First-principles data

Q: What does hybrid DFT (HSE06) give for the Zr(Y) defect in C-type yttrium(III) oxide (charge 0, spin 1/2, on the Y site with 6 O at a mean 2.28 Å, about C3 symmetry, nucleus: Y with 6 O at 2.24 to 2.34 Å, 3.81 Å from the atom with the most spin, mean of 3 alike) (remark: hardly checked against measurements for such a metal; the isotropic part lacks core polarization)?
A: The isotropic ⁸⁹Y hyperfine coupling a is -1.20 MHz and the axial ⁸⁹Y hyperfine coupling b (A∥ = a + 2b) is -1.10 MHz.

Q: What does r2SCAN+rVV10 give for calcium-doped Hf₀.₂₅Zr₀.₇₅O₂ in the polar Pca2_1 phase, Ca on 6.25% of cation sites with compensating V_O on 3.12% of O sites (zero stress, one Zr₂₃Hf₇Ca₂O₆₂ SQS supercell, coherent switching, oxygen moving across the cation planes, Pbcm pathway) (remark: this method missed its lab check; real films switch at far lower fields)?
A: The intrinsic coercive field from the path's steepest slope (forward) is 16.8 MV/cm and the intrinsic coercive field from the path's steepest slope (backward) is 16.8 MV/cm.

Q: What does r2SCAN+rVV10 give for Ca-doped rocksalt Zn₀.₆₇Mg₀.₃₃O with 4.17% of the cation sites substituted (fully relaxed, single Zn₃₀Mg₁₆Ca₂O₄₈ SQS) (remark: this method missed its lab check)?
A: The energy relative to the wurtzite phase is -0.2 meV per formula unit.

Task: estimate the r2SCAN ΔSCF on HSE06 geometries result for a Ga atom (bonded to 4 O at 1.81 to 1.95 Å; 3.4 Å from the defect's centre; 3.6 Å into the amorphous InGaZnO4 from the interface) at an O vacancy with 2 N in place of 2 O beside it (charge 0; 1.0 Å into the amorphous InGaZnO4 from the interface) in a stack of bilayer of a-SiO₂ on top of a-InGaZnO₄ (remark: atoms' shifts narrowly missed their lab check; one small model of the interface; includes a wider rearrangement of the stack).
Answer: core-level Ga 2p binding-energy shift (relative to the mean line inside the amorphous InGaZnO4 without the defect) -0.04 eV